DFT results

Formula, Symmetry, System, Functional, Remark, Result
clean Mo(110) surface, -, "inhibitor layer of imidazole (bound by imidazole → C3H3N2* + ½ H2), supercell area of 1.54 nm²", RPBE//r2SCAN+rVV10, r2SCAN+rVV10 missed its lab check on layers' densities and losses, number of molecules per unit area at saturation (until sites run out or further molecules gain over 2.0 eV less than the first) 5.2 molecules per nm²
polar orthorhombic (Pca21) ZrO2 with Ce on 6.25% of the cation sites, -, "(111) film at +3% biaxial strain, one quasi-random Zr30Ce2O64 cell, single domain, axis 1 the long one and 3 along the polarization as counted from fluorite", DFT-PBEsol, not checked against measurements, e33 -2.21 C/m²; e31 -3.43 C/m²; e32 -2.93 C/m²; e15 -0.35 C/m²; e24 1.02 C/m²
ceria (CeO2), Fm-3m, "Al on Ce's site, with the pure elements as reservoirs", r2SCAN with HSE06 band edges, not checked against measurements, ΔHf (EF = E_VBM + Eg/2) 5.66 eV; defect charge state q (EF at midgap) -1 e
a 3-atom W cluster on bare TiN(100), -, "lowest form found, unreacted with the surface", DFT-PBEsol, the same calculation in r2SCAN+rVV10 missed its lab check, energy per atom to break the cluster up completely into isolated adatoms on the surface 1.92 eV; energy required to detach a single atom from the cluster onto the bare surface as an isolated adatom 2.67 eV; formation energy per atom relative to the bulk metal 3.18 eV; cluster binding energy per atom with respect to atoms in vacuum (> 0 if bound) 5.97 eV
"Si2Cl6 adsorbed on fluorinated monoclinic ZrO2(-111), with 18.0 F per nm²", -, "coverage 0.75 per nm², intact", HSE06-D3//r2SCAN+rVV10, "not checked against measurements; the surface is metastable, as it has a lower form", "E_slab+ads − E_slab − E_ads,free -0.72 eV"
metathesis reaction TaBr5 + Al(CH3)2Cl → TaBr4Cl + Al(CH3)2Br in the gas phase, -, -, PBE0-D3(BJ)//ωB97X-D3(BJ), not checked against measurements, molar reaction enthalpy ΔrH at T = 298 K -1.9 kJ mol⁻¹
trigonal W2C (ditungsten carbide), P-31m, H_i migration, RPBE on rescaled r2SCAN geometries, not checked against measurements; reaching this path from the most stable site may cost more, migration barrier for 3D diffusion without ZPE correction 0.91 eV; energy barrier to diffusion in 3D with zero-point vibrational energy from r2SCAN 1.02 eV
hexagonal La2O3, P-3m1, "Ge on La's site, in its lowest form at each charge", hybrid DFT (HSE06), not checked against measurements, "lowest diagonal component of the elastic dipole tensor in its principal axes, for charge state -1 and a Fermi level at the valence band edge (positive if it swells the crystal) 2.4 eV; intermediate principal component of the defect elastic dipole in charge state -1, Fermi energy at the valence-band maximum, positive for a defect that expands the host 3.4 eV; largest elastic dipole eigenvalue at charge -1, Fermi energy at the valence-band maximum (positive if the lattice expands) 6.4 eV"
am-InGaZnO4, -, "Zn atom (with a share of the trapped electrons; neighbours O at 1.97, 2.04 and 2.05 Å; nearest metal Ga at 2.50 Å; 4.31 Å from the defect) at interstitial H (charge -1; as a hydroxyl; nearest metals Ga at 2.2 Å, Zn at 2.3 Å, Ga at 2.7 Å, Ga at 2.7 Å and In at 3.0 Å)", r2SCAN ΔSCF, "not checked against measurements; a learned potential made the glass; metals trap two of the electrons, and in HSE06 such forms are almost never as stable as charge +1; without the cell's charged background, about 0.2 eV higher per unit of positive charge", Zn 2p BE shift vs. mean Zn BE of the defect-free film 0.10 eV
bare W(110), -, "reaction [C4H7O]* + Mo(PhEt)2 → [C4H7O]Mo(PhEt)* + PhEt (Mo(PhEt)2 = bis(ethylbenzene)molybdenum) at a full inhibitor layer of butanal (bound by butanal → C4H7O* + ½ H2; 4.0 per nm²), less one molecule per cell,, 1.48 nm² cell, gas at 10 Pa", transition-state theory on rev-vdW-DF2//r2SCAN+rVV10, "not checked against measurements; from a constrained structure, not a true saddle; the true top may be higher; with estimated vibrations", "common logarithm of the net per-site reaction rate in s⁻¹ at 150 °C, competition from other reactions ignored -11.6; common logarithm of the net per-site reaction rate in s⁻¹ at 250 °C, competition from other reactions ignored -10.0; common logarithm of the net per-site reaction rate in s⁻¹ at 350 °C, competition from other reactions ignored -8.8"
solid Fe(C7H16N3)2(tmeda) (C7H16N3 has SMILES CC(C)[N-]N=NC(C)(C)C), -, "molecular crystal, space group C2/c, Z = 2 in the primitive cell", rev-vdW-DF2, this method missed its lab check on differences between like compounds; this functional's sublimation energies depend on the pseudopotentials, electronic energy change on sublimation (no vibrational terms) 148.5 kJ mol⁻¹; Δ_subH at 298 K (approximated by static Δ_subE − 2RT) 143.5 kJ mol⁻¹; cohesive energy of the crystal relative to unrelaxed molecules 153.5 kJ mol⁻¹; energy of the gas-phase optimised molecule relative to the isolated molecule in its crystal conformation -5.0 kJ mol⁻¹
[Pb(NH2OH)2(H2O)3]²⁺ complex in water, -, "roughly square pyramidal, singlet, ligand bound by 1 O on N and 1 amine N, protonated at O on N and amine N; ligand, in any protonation state: hydroxylamine", ωB97M-V/SMD//B3LYP-D4 with no outer waters, -, ε_HOMO -10.249 eV; ε_LUMO (orbital may be diffuse) 0.517 eV; ΔG_solv (implicit solvent) -890.5 kJ mol⁻¹; magnitude of the dipole moment with the center of mass as origin 8.99 D
4-layer stack of InSe in AbbA CaaC AbbA BaaB stacking, -, "anion positions in capital letters, lowest atomic plane first", rev-vdW-DF2, not checked against measurements, atom-averaged electrostatic potential of layer 2 minus that of layer 1 (counting from the bottom) 31.5 mV; atom-averaged electrostatic potential of layer 3 minus that of layer 2 (counting from the bottom) -13.1 mV; atom-averaged electrostatic potential of layer 4 minus that of layer 3 (counting from the bottom) -20.8 mV
clean Ru(0001) surface, -, "HfI4 adsorbed on a full inhibitor layer of acetic acid (bound by AcOH → C2H3O2* + ½ H2; 7.6 per nm²), supercell area of 1.57 nm²", r2SCAN+rVV10, not checked against measurements, ΔE_ads for the molecularly adsorbed state (negative = stable) -0.48 eV
"trimethylsilylated α-cristobalite SiO2(101) (2.4 OSiMe3/nm², 2.4 OH/nm²)", -, "C atom (bonded to 3 H and Al; one of 3 alike) of intact adsorbed AlMe3, at a coverage of 0.61/nm²", HSE06 ΔSCF on r2SCAN+rVV10 geometries, "its lab check passed, but had no case like this; one of several forms of this termination", C 1s XPS peak position on a binding-energy scale zeroed at the adsorbate-free surface's vacuum level and calibrated with one measured line 287.70 eV
"H_i defect in amorphous In-Ga-Zn oxide, cation ratio In:Ga:Zn = 5:1:3", -, "q = -1, hydroxyl site: O coordinated by Zn (2.13 Å), In (2.29 Å), In (2.31 Å), next O 2.42 Å away from H", DFT (r2SCAN), a learned potential made the glass; this method's wavenumbers just missed their lab check, ν_O-H (harmonic) 3752 cm-1; O-H bond length 0.965 Å; Bader charge of the hydrogen atom 0.55 e
alpha-quartz germanium dioxide, P3121, "Y atom occupying a Ge lattice site, global-minimum configuration found for each charge state", hybrid DFT (HSE06), not checked against measurements, "charge-state -1 relaxation volume, Fermi level pinned to the valence band edge 26.7 Å3; relaxation volume ΔV_rel of the -1 charge state, Fermi energy at the conduction band edge 17.7 Å3; dE_f/dε_∥ ((001) biaxial strain, tension positive, charge state -1, EF = E_VBM) -99 meV/%; rate of change of the formation energy with uniaxial-stress tensile strain along [100], q = -1, Fermi energy at the valence band edge, lowest value over orientations -61 meV/%; maximum strain derivative of the defect formation energy over orientations, uniaxial tension along [100], charge state -1, Fermi level at the VBM 11 meV/%"
gaseous RhCp(C2Me2)(CO), -, C2Me2: 2-butyne, PBE0-D3(BJ), -, shortest centre–ligand Rh–C bond length 1.816 Å; maximum centre–ligand Rh–C bond distance 2.307 Å; intrinsic atomic orbital (IAO) charge of the central Rh atom 0.64 e; central-atom Rh charge from Bader charge analysis 0.49 e
reaction Ti(CH3C(CH2)CH3)CpCl2* → TiCpCl2* + CH3C(CH2)CH3* on Al-terminated Al3Ti(110), -, -, rev-vdW-DF2, this method puts whole depositions too far uphill, reaction energy for separately adsorbed reactants and products -0.90 eV
single Mo adatom on a single pseudomorphic layer of Co on Cu(100), -, -, transition-state theory on r2SCAN+rVV10 with PBEsol's prefactor, "not checked against measurements; the adatom is metastable, as it's lower once it enters or rearranges the surface; the added element's arrangement is assumed", hopping rate per path in the easiest direction at 25 °C 1500 s⁻¹; hopping rate per path in the easiest direction at 100 °C 100000 s⁻¹; hopping rate per path in the easiest direction at 250 °C 1.2e+07 s⁻¹; hopping rate per path in the easiest direction at 400 °C 1.8e+08 s⁻¹
gas-phase dissociative electron attachment e⁻ + FeCpH(CO)2 → FeCpH(CO)⁻ + CO, -, -, ωB97M-V//ωB97X-D3(BJ), not checked against measurements, thermochemical threshold Eth(0 K) 0.49 eV
"amorphous mixed oxide of indium, gallium and zinc in the atomic proportions 1:1:4", -, "Ga atom (bonded to 4 O at 1.82 to 1.93 Å), quenched sample no. 3, free of defects", DFT (r2SCAN), such values missed their lab check; a learned potential made the glass, gallium-71 quadrupolar coupling C_Q 13.0 MHz; ηQ 0.67
triclinic ordered Hf0.5Zr0.5O2, P-1, "Fe interstitial, ordered compound, μi set to the pure elements", r2SCAN with HSE06 band edges, a lower state may be missing; not checked against measurements, ΔHf (EF = E_VBM + Eg/2) 1.83 eV; defect charge state q (EF at midgap) 2 e
perovskite SrTiO3, -, "(001) film clamped to the lattice of BaSnO3, space group Ima2, pseudocubic axes a ≤ b", DFT-PBEsol, the same calculation in PBEsol on the r2SCAN+rVV10 structure missed its lab check, ε∞ along a 4.98; ε∞ along b 4.98; c-axis electronic dielectric constant 5.45
gas-phase reaction WCl4(NMe2)2 → WCl3(NMe2)2 + Cl, -, -, a collision-limit estimate on PBE0-D3(BJ), not checked against measurements, "log10(k∞,max/s⁻¹) at 200 °C -10.1; log10(k∞,max/s⁻¹) at 300 °C -5.4; log10(k∞,max/s⁻¹) at 400 °C -2.0"
V_O near the m-HfO2(001)/a-SiO2 interface, -, "0.6 Å deep in the a-SiO2 layer measured from interface 1, bonded to 1 Hf and 1 Si", hybrid DFT (HSE06), one site in one model; this method missed its lab check; includes rebonding, "E_opt(-1→0) above the valence-band top of monoclinic HfO2 4.45 eV; reorganization energy in the final charge state, q = -1 → 0 1.09 eV; mass-weighted displacement ΔQ between charge states 0 and -1 8.0 amu^½ Å"
2H-tungsten disulfide, P63/mmc, Gd atom occupying a W lattice site, r2SCAN+rVV10 with HSE06 band edges, a charge may not be stable; this method missed its lab check; 4f levels left out, E(3-/2-) - E_VBM 1.51 eV; E_CBM - E(3-/2-) 0.07 eV
bixbyite indium oxide, -, "In-site vacancy, q = +2, S = 3/2, 6-fold coordinated In site with a mean O–In distance of 2.19 Å, approximate C2 symmetry", hybrid DFT (HSE06), "a lower, rearranged state exists; the state is in doubt; the ground state is unsure", combined contribution of all indium atoms to the net spin magnetisation -0.04 electrons; combined contribution of all oxygen atoms to the net spin magnetisation 3.04 electrons
fragmentation of surface-bound CH3C into surface-bound CH3 and a carbon adatom on the (001) face of beta-Mo2N terminated by molybdenum and nitrogen, -, -, harmonic transition-state theory on r2SCAN+rVV10//rev-vdW-DF2, the same calculation in rev-vdW-DF2 missed its lab check on barriers, "log10 of the rate constant of the forward reaction in s⁻¹ at 200 °C 5.6; log10 of the rate constant of the forward reaction in s⁻¹ at 300 °C 7.1; log10 of the rate constant of the forward reaction in s⁻¹ at 400 °C 8.1; common logarithm of the rate constant of the back reaction in s⁻¹ per site, at 300 °C and unit coverages 4.3"
H2O/2OH defect from one additional water molecule in amorphous In-Ga-Zn-O (cation composition 3:1:2), -, "at a site beside a void where it rests at charge 0 as two hydroxyls, with O bonded to Zn at 1.97 Å, Zn at 2.04 Å, In at 2.34 Å, and O bonded to Zn at 1.95 Å, Zn at 2.16 Å, In at 2.28 Å", hybrid DFT (HSE06), "a learned potential made the glass; not checked against measurements, and a related check on crystals missed; one site in one model; includes a lasting rearrangement of the glass", reaction energy for dissociation of the molecule into two hydroxyls -0.13 eV
"amorphous mixed oxide of indium, gallium and zinc in the atomic proportions 1:3:2", -, "O atom (bonded to 2 In and 2 Ga at 1.83 to 2.30 Å), quenched sample no. 5, free of defects", HSE06 on r2SCAN geometries, such values missed their lab check; a learned potential made the glass, C_Q(¹⁷O) 1.52 MHz
first transition state in the aqueous cleavage of the B-N bond of B(OH)2-NHB(NH2)2 (a cluster model of boron nitride) by H3PO4, -, "3 further explicit waters, etchant at 1 mol/L, associative path; at this point: B-O forms", B3LYP-D4/C-PCM, -, length of the B–N bond to the leaving group 1.476 Å; modulus of the imaginary frequency ωi 207 cm-1; d(B–O) of the forming bond 1.924 Å; angle between the forming bond and the leaving-group bond 100 deg